Calculated properties

* free-standing fluorite (Fm-3m) CeO2(111) slab with 6 cation layers, 1×2 cell, bare, doped with 1 Zr for Ce per 102 Å² cell, dopants in the second cation layer: LDA on r2SCAN+rVV10 geometries (remark: not checked against measurements) solution energy (taking up monoclinic ZrO2 and giving off fluorite CeO2) 0.596 eV per Zr, change in E_vac(dopant side) − E_vac(far side) due to doping 0.00 eV